Computed values

Cd2Ge2As3P (101) surface (#5) / DFT-r2SCAN / adsorption energy of the undissociated CH4 molecule with the r²SCAN meta-GGA: -0.09 eV
Ni3Pt2 (01-1) surface (#2) / DFT-r2SCAN / adsorption energy of the undissociated CH4 molecule with the r²SCAN meta-GGA: -0.09 eV
HgSnAs2 (110) surface (#122) / DFT-r2SCAN / adsorption energy of the undissociated CH4 molecule with the r²SCAN meta-GGA: -0.09 eV
Y2Cd (110) surface (#139) / DFT-r2SCAN / adsorption energy of the undissociated CH4 molecule with the r²SCAN meta-GGA: -0.17 eV